First-principles data

- Ca2MoSeO8 (space group I-4), +5.4% [110]/[001] shear strain: r2SCAN+rVV10 calculated band gap 4.3 eV
- TaNbPd6 (space group P-6m2): HSEsol calculated band gap 0.0 eV
- BiSb3S3 (space group R-3m), under biaxial strain of -1% in the (0001) plane: HSE06+D3(BJ) calculated band gap 0.0 eV
- Cd2Hg2ZnSe3S2 (space group Cm), under biaxial strain of +2% in the (100) plane: TPSSh calculated band gap 0.8 eV
- Mn3NiS6 (space group R-3): PBEsol+DMFT calculated band gap 0.0 eV
- LaCuGe (space group P63/mmc): hybrid DFT (HSE06) calculated band gap 0.0 eV
- Sc2ZrNiCu2Ga3 (space group Ima2): DFT-PBEsol calculated band gap 0.0 eV
- V5AuC2 (space group Immm): DFT-PBEsol calculated band gap 0.0 eV
- In5AlP6 (space group Pm), under biaxial strain of +1.5% in the (010) plane: PBE0-1/3 calculated band gap 2.6 eV
- CrMn2I6 (space group C2/m), under biaxial strain of +0.5% in the (001) plane: BEEF-vdW calculated band gap 0.3 eV
- Rb2PbSe2 (space group Ibam), in the unit cell of Rb2PbTe2: AK13 calculated band gap 2.7 eV
- Ta2B (space group I4/mcm), -1.5% uniaxial strain along [100]: vdW-DF-cx calculated band gap 0.0 eV [observed: unstrained Ta2B (C16 (Al2Cu type), I4/mcm): band gap 0 eV (a metal, no gap)]